{"formula": "ilmenite-type MgSnO3", "sg": "R-3", "xc": "HSE", "formation enthalpy [eV per atom]": -2.1}
{"formula": "CaYNi4Si4 (1 3 1) surface", "sg": "Cmmm", "case": "slab: large", "xc": "RPBE", "ΔE_H (RPBE) [eV]": -0.32, "ΔE_N (RPBE) [eV]": -0.65, "DFT-RPBE ΔΔE_ads(H − N) [eV]": 0.33}
{"formula": "Y4Sb3O", "sg": "I-42d", "xc": "r²SCAN", "remark": "the magnetic order is undecided", "magnetic moment per atom [μB per atom]": 0.1}
{"formula": "Cu3POSe3", "sg": "Cm", "xc": "DD-r²SCANH with spin-orbit coupling", "minimum direct energy gap less the fundamental gap with the dielectric-dependent hybrid DD-r²SCANH [eV]": 0.22}